Calculated properties

cobalt hafnium silicide Co2HfSi2 (I4/mmm, tetragonal), -2% biaxial strain in the (110) plane by PET-OMat-S (machine-learned potential) → lowest optical phonon at the zone centre (negative if imaginary) 128.3 cm⁻¹
intermetallic Mn2InSn (P4/mmm, tetragonal) by DFT-r2SCAN (remark: not the ground state; doubtful) → lowest optical phonon at the zone centre (negative if imaginary) 62.37 cm⁻¹
CsCd4P2As (P4/mmm, tetragonal) by DFT-HSE06 → lowest optical phonon at the zone centre (negative if imaginary) 30.96 cm⁻¹
intermetallic Rb2Pt (Fm-3m, cubic) by DFT (LDA) → lowest optical phonon at the zone centre (negative if imaginary) 74.73 cm⁻¹
intermetallic W2IrRu (P4/mmm, tetragonal) by BEEF-vdW → lowest optical phonon at the zone centre (negative if imaginary) 105.7 cm⁻¹
ordered InSe0.75S0.25 (R3m, rhombohedral), +1% biaxial strain in the (0001) plane by rVV10 → lowest optical phonon at the zone centre (negative if imaginary) 20.27 cm⁻¹
CdPbC4N4S4 (C2) by DFT-r2SCAN (remark: doubtful: it relaxed to a cell whose proportions differ from the given one's by over 8%) → lowest optical phonon at the zone centre (negative if imaginary) 40.12 cm⁻¹
yttrium cobalt germanide YCo2Ge2 (I4/mmm, tetragonal), +3% biaxial strain in the (001) plane by DFT-r2SCAN → lowest optical phonon at the zone centre (negative if imaginary) 135.8 cm⁻¹
Nb2W5 (R-3m), +1% biaxial strain in the (0001) plane by DFT-r2SCAN → lowest optical phonon at the zone centre (negative if imaginary) 141.6 cm⁻¹
intermetallic BaMgAg (P-6m2, hexagonal) by DFT-PBEsol → lowest optical phonon at the zone centre (negative if imaginary) 68.52 cm⁻¹
Cr2Sn (I4/mmm) by DFT (LDA) → lowest optical phonon at the zone centre (negative if imaginary) 171.3 cm⁻¹
magnesium gallium tin nitride MgGa2SnN4 (I-42m, tetragonal) by PET-OMAD-S (machine-learned potential) → lowest optical phonon at the zone centre (negative if imaginary) 166.6 cm⁻¹, mean lattice thermal conductivity at 300 K 57.62 W/(m K), lattice thermal conductivity across the c axis at 300 K 57.88 W/(m K), lattice thermal conductivity along the c axis at 300 K 57.09 W/(m K), mean lattice thermal conductivity at 300 K with a single isotope of each element 63.54 W/(m K)
ordered Mg0.25Cd0.25Zn0.5S (P-42m, tetragonal) by SevenNet-0 (machine-learned potential) → lowest optical phonon at the zone centre (negative if imaginary) 76.57 cm⁻¹
copper mercury lead sulfide Cu2HgPbS4 (I-42m, tetragonal), -1% biaxial strain in the (001) plane by DFT-PBEsol → lowest optical phonon at the zone centre (negative if imaginary) 47.60 cm⁻¹
BaSb2B2O7 (R32, rhombohedral) by SevenNet-l3i5+D3(BJ) (machine-learned potential) → lowest optical phonon at the zone centre (negative if imaginary) 59.35 cm⁻¹
ordered Sn0.5Ge0.5O2 (Pmmm, orthorhombic), +4.5% uniaxial strain along [100], other dimensions held by DFT-PBEsol → lowest optical phonon at the zone centre (negative if imaginary) 89.87 cm⁻¹
sodium cadmium iridium hydride NaCdIrH6 (F-43m, cubic), at 5 GPa by DFT (LDA) → lowest optical phonon at the zone centre (negative if imaginary) 95.00 cm⁻¹
Mg2Ge3S3Se2 (R-3m, rhombohedral) by DFT-PBEsol → lowest optical phonon at the zone centre (negative if imaginary) 34.35 cm⁻¹
tin molybdenum sulfide SnMoS4 (Cm, monoclinic), on the lattice of SnMoSe4 by r²SCAN+rVV10 → lowest optical phonon at the zone centre (negative if imaginary) 65.21 cm⁻¹
CdI2-type VI2, -1.5% uniaxial strain along [1-100] by MACE-MPA-0+D3(BJ) (machine-learned potential) → lowest optical phonon at the zone centre (negative if imaginary) 96.25 cm⁻¹
intermetallic CaLaPd (Cmcm, orthorhombic) by SevenNet-l3i5 (machine-learned potential) → lowest optical phonon at the zone centre (negative if imaginary) 41.94 cm⁻¹
intermetallic Sc2AlHg (Fm-3m, cubic), on the lattice of Sc2AlIn by DFT-r2SCAN → lowest optical phonon at the zone centre (negative if imaginary) 107.8 cm⁻¹
geversite (PtSb2), -2.25% biaxial strain in the (001) plane, other dimensions held by DFT-PBEsol → lowest optical phonon at the zone centre (negative if imaginary) 74.37 cm⁻¹
Zn6S5Te (Cm, monoclinic), +1% uniaxial strain along [010] by DFT-HSE06 → lowest optical phonon at the zone centre (negative if imaginary) 50.33 cm⁻¹
intermetallic LaAuPdIn (R3m, rhombohedral) by DFT-PBEsol → lowest optical phonon at the zone centre (negative if imaginary) 50.31 cm⁻¹, resistivity from phonons at 300 K (in the basal plane) 25.85 μΩ cm, resistivity from phonons at 300 K (along c) 69.47 μΩ cm, electron-phonon coupling constant λ 0.775, electrons' mean free path at 300 K 4.315 nm
Al4CN2O (I-42m, tetragonal) by DFT-PBEsol → lowest optical phonon at the zone centre (negative if imaginary) 298.7 cm⁻¹, mean lattice thermal conductivity at 300 K 85.55 W/(m K), lattice thermal conductivity across the c axis at 300 K 86.31 W/(m K), lattice thermal conductivity along the c axis at 300 K 84.03 W/(m K), mean lattice thermal conductivity at 300 K with a single isotope of each element 85.67 W/(m K)
Ca3GeF2 (Cmcm, orthorhombic), on the lattice of Ca3SnF2 by DFT-PBEsol → lowest optical phonon at the zone centre (negative if imaginary) 48.66 cm⁻¹
intermetallic VPt (P21/m, monoclinic), on the lattice of VNi by DFT-HSE06 → lowest optical phonon at the zone centre (negative if imaginary) 119.6 cm⁻¹
Rb3K3TeS2Se3 (R3, rhombohedral) by PET-OMat-S (machine-learned potential) → lowest optical phonon at the zone centre (negative if imaginary) 35.00 cm⁻¹
Ba2NF (R-3m, rhombohedral), at 8 GPa by DFT-r2SCAN → lowest optical phonon at the zone centre (negative if imaginary) 76.36 cm⁻¹
ordered In0.5Al0.5Se (C2/m, monoclinic) by DFT-r2SCAN → lowest optical phonon at the zone centre (negative if imaginary) 28.78 cm⁻¹
rubidium gold iodide Rb3AuI2 (Immm, orthorhombic) by DFT (LDA) → lowest optical phonon at the zone centre (negative if imaginary) 28.65 cm⁻¹